Simulation summary

Task: estimate the DFT-HSE06 result for FeCo2AlC [P4/mmm] (+2% biaxial strain parallel to (100), zero out-of-plane strain) (remark: doubtful: the reference from which the result counts may be unsound).
Answer: strain-induced change in total energy -24.31 meV per atom and avg. in-plane stress (+ = tension) 5.095 GPa

Q: What does vdW-DF3-opt1 give for SrPtTeO6 [P312] (biaxial ε∥ = -1.5%, (0001) plane)?
A: The strain-induced change in total energy is 5.319 meV per atom and the avg. in-plane stress (+ = tension) is -3.906 GPa.

Task: estimate the DFT-PBEsol result for lithium niobite [P6_3/mmc] (+2% biaxial strain parallel to (10-10), zero out-of-plane strain).
Answer: strain-induced change in total energy 8.685 meV per atom and avg. in-plane stress (+ = tension) 7.036 GPa

Task: estimate the MACE-MPA-0 (machine-learned potential) result for LuWO4 [P2/c] (+2.4% biaxial strain parallel to (010), zero out-of-plane strain).
Answer: strain-induced change in total energy 12.39 meV per atom and avg. in-plane stress (+ = tension) 6.122 GPa